- AgCuAl [C2/m, No. 12], biaxially strained by +3% in the (001) plane: EAM (force field) (remark: doubtful: it relaxed to a cell whose proportions differ from the given one's by over 8%) atomic volume 16 Å³/atom
- YSc6AlN8 [Pm, No. 6]: LDA E_f -2.1 eV atom⁻¹
- NaLi2CuO2 [I4mm, No. 107], biaxially strained by -1.5% in the (001) plane: PBE calculated minimum vertical band gap 2.978 eV
- CdSnO2 [P4/nmm, No. 129]: PET-OMat-S (machine-learned potential) atomic volume 21 Å³/atom
- ordered In0.5Ga2.5N2As [Cm, No. 8], +1.5% uniaxial deformation along [010]: PBEsol energy relative to the unstrained structure 1.616 meV per atom, tension-positive uniaxial stress 2.471 GPa
- Li7VAs4 [C2/c, No. 15]: PBE highest spin moment of any atom 0.000 Bohr magnetons
- fluorite TiO2: revPBE reciprocal of the direction-averaged inverse hole effective mass 0.587 m_e [observed: TiO2 (anatase, I41/amd): hole mass 0.8 m_e (298 K)]
- In7P5As2 [Imm2], Imm2 order with 43% unlike pairs: SCAN (remark: doubtful: it includes the strain energy of another functional's geometry) E_f -0.3 eV atom⁻¹
- MgZn2O3 [Imm2], +2.4% uniaxial strain along [001]: PBEsol atomic volume 12 Å³/atom
- NbMoN2 [P-6m2, No. 187], biaxially strained by -1% in the (0001) plane: PBEsol unit-cell edge length a 2.903 angstrom, lattice parameter c 5.486 angstrom, density ρ 8.997 g cm⁻³, average nearest-neighbor distance 2.157 angstrom, minimum first-shell distance around Mo 2.148 angstrom, distance from Mo to its farthest first-shell neighbor 2.148 angstrom
- AgH2AlCO5 [Imma, No. 74]: r2SCAN+D3(BJ) calculated minimum vertical band gap 3.268 eV
- GeSbCl [P3m1, No. 156], in the SnSbCl lattice: PBEsol average nearest-neighbor distance 2.890 angstrom, mean distance between the germanium site and the 6 closest atoms 2.978 angstrom